Sc grain-boundary diffusion in fcc Rh along the Σ5 (310)[001] symmetric tilt boundary | GGA-PBEsol (remark: the same calculation in r2SCAN missed its lab check) | activation energy for migration of the Sc–vacancy pair on Rh sites along [001] 1.67 eV | activation energy for migration of the Sc–vacancy pair on Rh sites along [1-30] 1.74 eV